[PBEsol] Ba2Sr2Bi2S (I4/mmm, #139) (remark: doubtful: the cell and its end members may not have kept one structure): E_mix (ref. Sr4Bi2S and Ba4Bi2S, both I4/mmm) = -80.16 meV per atom
[PET-OMat-S (machine-learned potential)] BaSr3Bi2S (I4mm, #107) (remark: doubtful: the cell and its end members may not have kept one structure): E_mix (ref. Sr4Bi2S and Ba4Bi2S, both I4/mmm) = -39.32 meV per atom